First-principles data

When Zn₄S₂SeTe (R3m) is calculated with r2SCAN, the electronic density of states near the Fermi level (within about 0.2 eV) is 0.154 states/eV per atom.
When GaSc₃ (P6₃/mmc) is calculated with TPSS, the electronic density of states near the Fermi level (within about 0.2 eV) is 1.690 states/eV per atom.
When Ru3Co2 (I4/mmm) (-1.2% uniaxial strain along [001]) is calculated with r2SCAN (remark: doubtful: it relaxed to a cell whose proportions differ from the given one's by over 8%), the electronic density of states near the Fermi level (within about 0.2 eV) is 0.941 states/eV per atom, the near-EF spin polarization is -19.82 %, the maximum spin magnetic moment on a single atom is 2.064 μB, the local orbital moment on the most magnetic species is 0.072 μB, the strain energy per atom is 0.889 meV atom⁻¹ and the longitudinal stress in uniaxial tension (+) or compression (−) is -2.100 GPa.
When AlPt₇ (Fm3̄m) (on the lattice of Hg7Al) is calculated with r2SCAN, the electronic density of states near the Fermi level (within about 0.2 eV) is 2.061 states/eV per atom.
When HfFeNiSi2 (Cccm) is calculated with PBEsol, the electronic density of states near the Fermi level (within about 0.2 eV) is 0.548 states/eV per atom.
When MoCrN₂ (P4/mmm) is calculated with LDA+SOC, the electronic density of states near the Fermi level (within about 0.2 eV) is 0.760 states/eV per atom, the maximum spin magnetic moment on a single atom is 2.030 μB and the highest atom-resolved orbital moment mL in absolute value is 0.040 μB.
We ran r2SCAN on RhFeLa₂Ge₄ (Amm2) (+0.75% biaxial strain in the (010) plane) (remark: doubtful: the average over energy may be far from the value at the Fermi level itself, and can even change the other way) and found that its electronic density of states near the Fermi level (within about 0.2 eV) is 0.415 states/eV per atom.
We ran rev-vdW-DF2 on Sn₂TiIn₃N₂ (P3m1) and found that its electronic density of states near the Fermi level (within about 0.2 eV) is 0.429 states/eV per atom.
We ran r2SCAN+D4+SOC on In₃Se₄ (R3̄m) and found that its electronic density of states near the Fermi level (within about 0.2 eV) is 0.154 states/eV per atom.
When AgCuAl3 (Imm2) (on the lattice of NiCuAl3) is calculated with r2SCAN, the electronic density of states near the Fermi level (within about 0.2 eV) is 0.350 states/eV per atom.
When BeSe2 (P63/mmc) (at 2 GPa) is calculated with HSE06, the electronic density of states near the Fermi level (within about 0.2 eV) is 0.069 states/eV per atom and the enthalpy relative to the Pnnm phase is 98.21 meV atom⁻¹.
We ran HSE06 on Al₃Co₅ (P3m1) and found that its electronic density of states near the Fermi level (within about 0.2 eV) is 0.322 states/eV per atom, its near-EF spin polarization is -14.28 % and its maximum spin magnetic moment on a single atom is 2.208 μB.
We ran v2-sregTM on Co₃CrS₄ (P4̄3m) (+2% biaxial strain in the (001) plane, other dimensions held) (remark: doubtful: the average over energy may be far from the value at the Fermi level itself, and can even change the other way) and found that its electronic density of states near the Fermi level (within about 0.2 eV) is 0.918 states/eV per atom.
When CaLaPd2As2 (P-3m1) (-1.5% biaxial strain in the (0001) plane) is calculated with PBEsol, the electronic density of states near the Fermi level (within about 0.2 eV) is 0.253 states/eV per atom, the strain energy per atom is 7.776 meV atom⁻¹ and the avg. in-plane stress (+ = tension) is -4.014 GPa.
We ran HSE06 on GaIn₂Mg₃Ca₃ (P6̄2m) (remark: doubtful) and found that its electronic density of states near the Fermi level (within about 0.2 eV) is 0.436 states/eV per atom.
We ran r2SCAN on GaInFe₆B (P6̄) (no spin) and found that its electronic density of states near the Fermi level (within about 0.2 eV) is 1.798 states/eV per atom and its total energy with respect to the ferromagnetically initialised solution is 961.2 meV per Fe atom.
When C40 TiSi₂ (P6₂22) (-1% biaxial strain in the (10-10) plane) is calculated with HSE06, the electronic density of states near the Fermi level (within about 0.2 eV) is 0.303 states/eV per atom, the strain energy per atom is 3.716 meV atom⁻¹ and the avg. in-plane stress (+ = tension) is -4.421 GPa.
We ran revTPSS on TaBaO₃ (Pm3̄m) and found that its electronic density of states near the Fermi level (within about 0.2 eV) is 0.234 states/eV per atom.
We ran r2SCAN on CuPt₄Ir₃ (P4/mmm) and found that its electronic density of states near the Fermi level (within about 0.2 eV) is 1.273 states/eV per atom, its G_Hill is 112.7 GPa, its Young's modulus E in the Hill approximation is 298.8 GPa, its elastic stiffness c11 is 439.4 GPa, its elastic stiffness c12 is 203.1 GPa and its elastic stiffness c13 is 231.7 GPa.
When Pd₈NbTi (P4/m) (at 6 GPa) is calculated with optPBE-vdW, the electronic density of states near the Fermi level (within about 0.2 eV) is 0.867 states/eV per atom.
When Ni₃Pt₅Co₂ (C2/m) (-0.8% biaxial strain in the (001) plane) is calculated with r2SCAN-L, the electronic density of states near the Fermi level (within about 0.2 eV) is 1.058 states/eV per atom, the near-EF spin polarization is -58.51 % and the maximum spin magnetic moment on a single atom is 1.948 μB.
We ran PBEsol on WNi7 (I4/mmm) (on the lattice of WPd7) and found that its electronic density of states near the Fermi level (within about 0.2 eV) is 1.344 states/eV per atom, its near-EF spin polarization is -42.20 % and its maximum spin magnetic moment on a single atom is 0.649 μB.
We ran SCAN+rVV10 on Ta7Mo (R-3m) (+3.6% uniaxial strain along [1-100]) and found that its electronic density of states near the Fermi level (within about 0.2 eV) is 1.183 states/eV per atom.
When PtRu₃Zr₂Si₂Ge (Amm2) is calculated with HSE06 (remark: doubtful: the average over energy may be far from the value at the Fermi level itself, and can even change the other way), the electronic density of states near the Fermi level (within about 0.2 eV) is 0.400 states/eV per atom.
We ran LDA on ReCa₂O₄ (I4/mmm) (on the lattice of Ca2MnO4) and found that its electronic density of states near the Fermi level (within about 0.2 eV) is 0.226 states/eV per atom.
We ran r2SCAN+SOC on In₇Te (Fm3̄m) (-1.5% uniaxial strain along [110]) (remark: doubtful: the k-mesh, or the interpolation on it, may be too coarse) and found that its electronic density of states near the Fermi level (within about 0.2 eV) is 0.358 states/eV per atom.
We ran AM05+U on Sn₂ZnFeO₆ (R3) and found that its electronic density of states near the Fermi level (within about 0.2 eV) is 0.477 states/eV per atom, its near-EF spin polarization is -95.41 % and its maximum spin magnetic moment on a single atom is 3.912 μB.
When bcc Sb (at 1 GPa) is calculated with LDA (VWN), the electronic density of states near the Fermi level (within about 0.2 eV) is 0.625 states/eV per atom and the ⟨vF⟩ is 14.09 10⁵ m/s.
When PbNiLu (P6₃mc) (at 4 GPa) is calculated with PBEsol, the electronic density of states near the Fermi level (within about 0.2 eV) is 0.657 states/eV per atom.
We ran PBEsol on FeBi₂ScO₆ (R3̄) (on the lattice of TiBi2FeO6) and found that its electronic density of states near the Fermi level (within about 0.2 eV) is 0.455 states/eV per atom and its near-EF spin polarization is -99.94 %.
We ran r2SCAN on WRhCoCu (F-43m) (on the lattice of NbRhCoCu) and found that its electronic density of states near the Fermi level (within about 0.2 eV) is 0.636 states/eV per atom, its ⟨vF⟩ is 2.469 10⁵ m/s, its near-EF spin polarization is 68.13 %, its G_Hill is 41.73 GPa, its Young's modulus E in the Hill approximation is 117.9 GPa and its elastic stiffness c11 is 234.7 GPa.
We ran HSE06 on LaMgSrBaTe₄ (P2/m) and found that its electronic density of states near the Fermi level (within about 0.2 eV) is 0.338 states/eV per atom, its G_Hill is 21.51 GPa, its Young's modulus E in the Hill approximation is 54.94 GPa, its Poisson's ratio (Hill) is 0.277, its isotropic aggregate VP is 3.604 km s⁻¹ and its S-wave velocity of the polycrystalline material is 2.001 km s⁻¹.